Computed values

According to HSE06, Si13As9 in P2/m has a calculated energy gap of 1.06 eV. At the HSE06 level, B3ON2F in P212121 shows a calculated energy gap of 5.96 eV. At the HSE06 level, BaCO3 in R3m shows a calculated energy gap of 6.29 eV. According to HSE06, Cs2CuNbTe4 in Pca21 has a calculated energy gap of 1.87 eV. According to r²SCAN, PdSnSe in Pca21 has a calculated energy gap of 0.00 eV. According to HSE06, Sn2GeRuS4 in Cc has a calculated energy gap of 1.33 eV. At the r²SCAN level, orthorhombic PtSi in Pnma shows a calculated energy gap of 0.00 eV. When it is measured, the band gap is 0 eV (B31, a metal, no gap). At the HSE06 level, TiMo3N4 in Fmm2 shows a calculated energy gap of 0.00 eV. According to HSE06, Ba2LaAs2I in P-3m1 has a calculated energy gap of 1.17 eV. At the HSE06 level, Cs2LiCoH6 in P-3m1 shows a calculated energy gap of 4.47 eV. According to HSE06, scheelite-type SrMoO4 in I41/a has a calculated energy gap of 5.25 eV. At the HSE06 level, Tl3AsSe3 in R3m shows a calculated energy gap of 1.30 eV. In the lab, Tl3AsSe3 (R3m) shows a band gap of 1.3 eV. According to HSE06, ZnPbP8 in P4/nmm has a calculated energy gap of 0.58 eV. At the HSE06 level, TlNbO2F2 in Amm2 shows a calculated energy gap of 3.93 eV. According to DD-r2SCANH with spin-orbit coupling, Ag4CuI5 in I-4 has a calculated energy gap of 2.78 eV. At the G0W0 with spin-orbit coupling level, MgBe3Se4 in Pmn21 shows a calculated energy gap of 4.87 eV. At the HSE06 level, ordered Sc0.125Ga0.875N in Cm shows a calculated energy gap of 3.38 eV. At the HSE06 level, ordered MgSe0.5S0.5 in R-3m shows a calculated energy gap of 2.89 eV. At the HSEsol level, Tl2Hg4AlCl9 in P1 shows a calculated energy gap of 3.95 eV. At the r²SCAN level, Sr2Mg2Ta3Fe2Ni2Sb3As2S2 in I-4m2 shows a calculated energy gap of 0.00 eV. At the HSE06 level, CdZn5Se3S3 in Pmm2 shows a calculated energy gap of 2.42 eV. At the HSE06 level, Ba3MgTe2S3 in P63/m shows a calculated energy gap of 0.89 eV. At the r²SCAN level, ordered BeAs0.5P0.5 in P212121 shows a calculated energy gap of 0.74 eV. According to r2SCANh, La3Sc2Ga3O12 garnet has a calculated energy gap of 4.81 eV. According to HSE06, BaLaScZrO6 in C2/m has a calculated energy gap of 5.17 eV. According to HSE06, Ca2InO(OH)3 in R3m has a calculated energy gap of 1.54 eV. According to HSE06, BaZrTe3 in Pnma has a calculated energy gap of 0.60 eV. According to HSE06, rock-salt CrN in Fm-3m has a calculated energy gap of 1.47 eV. According to r²SCAN, LuNiSi3 in Cmmm has a calculated energy gap of 0.00 eV. According to HSE06, NaGeVO5 in P21/c has a calculated energy gap of 3.62 eV. At the HSE06 level, MgSnSbAs in I212121 shows a calculated energy gap of 0.91 eV. According to HSE06, PdSeS in P212121 has a calculated energy gap of 0.52 eV. Measurements on PdSeS (PdS2 type) find a band gap of 0.65 eV.